DFT results

KGdGeS4 (P2_1) was studied in r2SCAN+rVV10, where its electron mass parallel to the b-axis equals 1.1 m0, its me* at 4° from a equals 4.1 m0 and its conduction-band effective mass at 4° from the normal to the (001) plane equals 38 m0.
C14H20N2O10 (P-1) was studied in r2SCAN+rVV10, where its Pugh's ratio B/G equals 1.73, its longitudinal acoustic velocity equals 4.17 km/s, its S-wave velocity VS equals 2.38 km/s, its mean acoustic wave velocity equals 2.65 km/s, its Debye characteristic temperature equals 388 K and its lower limit of lattice thermal conductivity equals 1.2 W/m·K.